Calculated properties

Formula; Space group; Case; Theory; Remark; Quadrupole coupling eQVzz/h of ⁹¹Zr [MHz]
monoclinic ZrO2; #14; v_{O}–v_{O} center, charge -1, spin 1/2, on the O site with 4 Zr at a mean 2.21 Å and the O site with 4 Zr at a mean 2.21 Å, about Ci symmetry, nucleus: Zr with 6 O at 2.05 to 2.26 Å, 3.46 Å from the atom with the most spin, mean of 2 alike; r²SCAN on HSE06 geometries; not checked against measurements; -38.6